Calculated properties

[EAM (force field)] MgPtNiAl (110) surface (F-43m), 4.3 Å thin film: surface energy = 0.73 J/m2
[r2SCAN] Sr2Ca2In2N (110) surface (I41/amd), 5.5 Å thin film: surface energy = 0.85 J/m2
[r2SCAN+D3(BJ)] NaMg2InSe4 (100) surface (I-42m), 6.2 Å thin film: surface energy = 0.72 J/m2
[HSE06] SrZn2AlSi (I4mm), (100) surface, 10.6 Å film (remark: doubtful: it includes the strain energy of another functional's geometry): surface energy = 0.93 J/m2
[HSE06] Au3In2Bi2 (110) surface (C2/m), 12.2 Å thin film (remark: doubtful: it includes the strain energy of another functional's geometry): surface energy = 0.35 J/m2
[WC] W4Ni3 (010) surface (Cm), 4.0 Å thin film (remark: doubtful: it includes the strain energy of another functional's geometry): surface energy = 3.15 J/m2
[r2SCAN+SOC] VRh (Cmmm), (100) surface, 8.6 Å film: surface energy = 3.08 J/m2
[r2SCAN] MgZrNi2 (Amm2), (010) surface, 6.7 Å film: surface energy = 1.72 J/m2
[PBEsol] L21 HfNi2Ga (110) surface, 4.2 Å thin film: surface energy = 1.86 J/m2
[HSE06] Fr2NaInF6 (110) surface (Fm-3m), 12.7 Å thin film: surface energy = 0.30 J/m2
[LDA] NaNiO2 (sodium nickel dioxide) (Pmmn), (010) slab, 11.3 Å thin film (remark: doubtful: it includes the strain energy of another functional's geometry): surface energy = 0.42 J/m2
[PET-OMAD-S (machine-learned potential)] MoPt5Cu4 (110) surface (P4/mmm), 5.8 Å thin film: surface energy = 2.27 J/m2
[r2SCAN+rVV10] Ca3Al2Si2 (010) surface (Immm), 11.1 Å thin film: surface energy = 1.12 J/m2
[HISS] CoPS (cobalt phosphosulphide) (Pmn21), (010) slab, 13.1 Å thin film (remark: doubtful: it includes the strain energy of another functional's geometry): surface energy = 1.97 J/m2
[r2SCAN] Cu2HgSiSeTe3 (Cm), (010) surface, 12.8 Å film (remark: doubtful: the cells may differ in a second way, such as a distortion that only some of them made, so their differences needn't come from the stated change): surface energy = 0.45 J/m2
[rVV10] Cs2BaCd2O4 (010) surface (C2/m), 4.0 Å thin film (remark: doubtful: it includes the strain energy of another functional's geometry): surface energy = 0.48 J/m2